{"formula": "AgHg2GaS4", "sg": "I-42m", "case": "Cu substituting for Ag, 1 in 4", "xc": "PBEsol", "energy of substitution [eV]": -0.14}
{"formula": "Au4In3Sb", "sg": "I4/mmm", "case": "Ag substituting for In (site 1 of 2), 1 in 12", "xc": "TM", "remark": "doubtful: it includes the strain energy of another functional's geometry", "energy of substitution [eV]": 0.77}